Mn₂O₉RhSr₃ (P-3m1, No. 164) by r²SCAN+U => saturation magnetization 0.54 T, spin polarisation P(EF) -45 %
Bi₂CrNiO₆ (P2₁/c, No. 14) by r²SCAN+U => saturation magnetization 0.40 T, spin polarisation P(EF) 100 %
I₄NaTi (P2/m, No. 10) by r²SCAN+U+rVV10 => saturation magnetization 0.054 T
CoRu₂Zr₃ (P4/mmm, No. 123) by r²SCAN => saturation magnetization 0.14 T, spin polarisation P(EF) 44 %
RbGaPaCl6 (P-31c) by r²SCAN+rVV10 => saturation magnetization 0.040 T
Ca₁₃F₄₃Y₆ (R3, No. 146) by r²SCAN => saturation magnetization 0.015 T
H₆Li₄Tc (C2/c, No. 15) by r²SCAN => saturation magnetization 0.12 T
Ba₂Ni₃ (P-3m1, No. 164) by r²SCAN+rVV10 => saturation magnetization 0.037 T, spin polarisation P(EF) -40 %
Mn2HfAl (Fm-3m) by r²SCAN => saturation magnetization 1.01 T, spin polarisation P(EF) -39 %
BiMgO₆Rh₂ (R3, No. 146) by r²SCAN => saturation magnetization 0.061 T, spin polarisation P(EF) 28 %
CoCu₂F₆Na (P1, No. 1) by r²SCAN+U => saturation magnetization 0.39 T, spin polarisation P(EF) -100 %
CeF₆NaRb₂ (I4/m, No. 87) by r²SCAN+U => saturation magnetization 0.064 T